NiAuSb₄ (No. 123) by DFT-PBEsol -> heat of formation -0.01 eV per atom
Ga4Al2N5P (Cm) by DFT (r2SCAN) (remark: doubtful) -> directionally averaged hole effective mass (harmonic mean) 0.442 m0